First-principles data

When SrMg5Al2 in Immm is calculated with DFT-r2SCAN, the mass per unit volume is 2.17 g cm⁻³, the decomposition energy ΔE_d (compound minus competing phases) is 34 meV/atom and the DOS at the Fermi level is 0.37 per eV per atom. We ran r2SCAN+rVV10 on Mn3Fe in Immm and found that its magnetization allowing for noncollinear spins is 0.00 T. We ran DFT-HSE06 on Na5AgI4 in I4/mmm and found that its computed energy band gap is 1.43 eV. We ran DFT-r2SCAN on Al5Se8 in F-43m and found that its shear modulus G is 14 GPa and its Young's modulus is 38 GPa. We ran DFT-r2SCAN on Al11Se16 in P-4m2 and found that its absolute reflectance anisotropy between polarizations at 633 nm is 0 points, its avg. imaginary dielectric constant from band-to-band transitions (800–2500 nm) is 0.8, its mean absorption cross section per unit volume of a small sphere in water at wavelengths from 700 to 1350 nm is 1.57 μm² per μm³ and its mean absorption cross section per unit volume of a small sphere in water at wavelengths from 400 to 700 nm is 0.8 μm² per μm³. We ran DFT-r2SCAN on Pd5Te6 in C2/m and found that its mass per unit volume is 8.23 g cm⁻³, its decomposition energy ΔE_d (compound minus competing phases) is 76 meV/atom, its E_coh per atom is 3.39 eV/atom and its DOS at the Fermi level is 0.62 per eV per atom. When Ca3ScPd4 in Pmmm is calculated with DFT-r2SCAN, the volume is 20.7 Å^3/atom. We ran DFT-r2SCAN on a (021) slab of Rb3GaO3 in C2/m and found that its γ_surf is 0.42 J/m². We ran DFT-HSE06 on Be2Ge2AsP3 in C2 and found that its computed energy band gap is 1.46 eV. We ran DFT-PBEsol on ThIr3B2 in P6/mmm and found that its computed energy band gap is 0.00 eV. Measurements on it find a band gap of 0 eV (hP6 (CaCu5 type), a metal, no gap). When a (100) slab of Pd5AlSb in Pnma is calculated with DFT-r2SCAN, the γ_surf is 1.33 J/m². We ran DFT-r2SCAN on CaGe2O5 in Pbam and found that its mass per unit volume is 5.08 g cm⁻³, its decomposition energy ΔE_d (compound minus competing phases) is -12 meV/atom and its E_coh per atom is 5.29 eV/atom. In the lab, CaGe2O5 (phase not stated) shows a density of 4.86 g/cm³.